Simulation summary

ordered Mg0.4Hg0.2Zn0.4Se(11-20) slab (R3m), 4.1 Å thick film
functional: HSE03
E_vac − E_CBM: 3.4 eV

Mn2Fe2Co3 (Imm2), (100) surface, 3.6 Å film
functional: MACE-MPA-0 (machine-learned potential)
surface energy σ: 2.4 J m⁻²

zinc orthovanadate (Cmce), Re dopant on a vanadium site, 1/4 substitution
functional: LAK
remark: doubtful: it includes the strain energy of another functional's geometry
substitution energy: 4.4 eV

Ti2Co intermetallic (I4/mmm), (001) slab, 9.5 Å thick film
functional: DFT-PBEsol
remark: doubtful
maximum site-projected spin moment: 0.000 μ_B
spin polarization near EF: 1.23 %

SrCa8Pd6 (R-3), neutral Sr interstitial, 30-atom cell, from the pure elements
functional: PET-OMat-S (machine-learned potential)
defect formation energy: 0.6 eV

VPtAl2 intermetallic (P4/mmm), Au dopant on a Pt site, 1/8 substitution
functional: PET-OMAD-S (machine-learned potential)
substitution energy: 1.0 eV

Pd4Ga3Ge (R3), neutral B interstitial, 32-atom cell
functional: DFT-r2SCAN
maximum change in position of a host atom: 0.301 Å

K2NaNbSe4 (potassium sodium niobium selenide) (I-42m), (100) slab, 8.0 Å thick film
functional: PET-OMat-S+D3(BJ) (machine-learned potential)
remark: doubtful: the cells may differ in a second way, such as a distortion that only some of them made, so their differences needn't come from the stated change
surface energy σ: 0.3 J m⁻²